First-principles data

compound & space group & system & theory & result & measured \\
\hline
BeCd2Te3 & P3m1 & +2.4% biaxial strain in the (0001) plane, other dimensions held & GW (G0W0@r²SCAN) & computed smallest direct gap 2.002 eV & - \\
ZrSeH2 & R3m & on the lattice of ZrSH2 & HSE06 & computed smallest direct gap 1.031 eV & - \\
RbPtO6Cl & P312 & - & r²SCAN+rVV10 & computed smallest direct gap 2.313 eV & - \\
tetragonal Cu1 Ga1 Hg2 Se4 & I$\bar{4}$ & - & ωB97X & computed smallest direct gap 4.482 eV & - \\
cubic H6 La1 Na1 Os1 & F$\bar{4}$3m & - & PBEsol & computed smallest direct gap 2.640 eV & - \\
tetragonal As1 Be4 Na4 P3 & I4mm & - & HSEsol & computed smallest direct gap 2.185 eV & - \\
AgRhSnS4 & Imma & - & TASK & computed smallest direct gap 1.519 eV & - \\
Ag2Al2SeS3 & C2 & - & r²SCAN+D4 & computed smallest direct gap 2.288 eV & - \\
KRbMg2Bi2 & P4mm & - & r²SCANh & computed smallest direct gap 1.284 eV & - \\
monoclinic I & P2/c & +2% biaxial (001) strain at constant perpendicular cell length & DD-r²SCANH & computed smallest direct gap 1.642 eV & unstrained I (Cmce): band gap 1.35 eV (electrical and photoconductivity measurements) \\
monoclinic Ga1 In4 N6 Sc1 & C2/m & - & HSE06 & computed smallest direct gap 1.576 eV & - \\
Si3Ge2Sn & P3m1 & -2.4% uniaxial strain along [0001], other dimensions held & HSE06 & computed smallest direct gap 0.555 eV; energy relative to the unstrained cell 7.301 meV/atom; uniaxial stress, positive in tension -4.325 GPa & - \\